DFT results

| crystal | symmetry | functional | bulk modulus B0 [GPa] | measured |
|---|---|---|---|---|
| Li4Sr3La5O12 | Pm | r2SCAN+rVV10 | 117 | - |
| Al2SiTe | I-42d | DFT (r2SCAN) | 58 | - |
| Li2ZrTeO6 | R3 | DFT (r2SCAN) | 134 | - |
| AgCdInS3 | C222, orthorhombic | r2SCAN+rVV10 | 63 | - |
| Hf2Nb2C3 | R-3m, rhombohedral | DFT-PBEsol | 241 | - |
| TiSi2O6 | C2, monoclinic | DFT (r2SCAN) | 23 | - |
| InTi7N8 | Fm-3m, cubic | DFT (r2SCAN) | 277 | - |
| neodymium iridate (Nd2Ir2O7) | Fd-3m, cubic | DFT (r2SCAN) | 201 | - |
| SrSb2S4 | P21/c, monoclinic | r2SCAN+rVV10 | 34 | - |
| ordered Cu2Hg0.6Zn0.4SnS4 | C2, monoclinic | DFT (r2SCAN) | 74 | - |
| Ti5Nb2Mo5 | C2/m, monoclinic | DFT (r2SCAN) | 181 | - |
| CoGaGe2 | Cmcm, orthorhombic | DFT-PBEsol | 120 | - |
| CaV4O9 | P4/n, tetragonal | r2SCAN+U | 65 | - |
| Sm3ScO6 | R-3, rhombohedral | DFT (r2SCAN) | 149 | - |
| Mg2Al2Se4S | P3m1, trigonal | r2SCAN+rVV10 | 41 | - |
| monticellite (calcium magnesium orthosilicate) | Pnma, orthorhombic | DFT (r2SCAN) | 111 | bulk modulus 113 GPa (monticellite, 300 K) |
| SrMg2Au | Cmcm, orthorhombic | DFT (r2SCAN) | 38 | - |
| YSc2Mg2 | Cmcm, orthorhombic | DFT-PBEsol | 49 | - |
| Mo5AlGe2 | I4/mcm | DFT (r2SCAN) | 222 | - |
| Y2Ti3O9 | Pmc21, orthorhombic | DFT (r2SCAN) | 170 | - |
| holmium gallium garnet (HoGG) | - | DFT (r2SCAN) | 181 | - |
| Mg8V5O16 | P1 | DFT (r2SCAN) | 168 | - |
| La16MgCu15Sb32 | I-42m, tetragonal | r2SCAN+rVV10 | 72 | - |
| Ho5Tl4 | P63/mcm, hexagonal | DFT (r2SCAN) | 62 | - |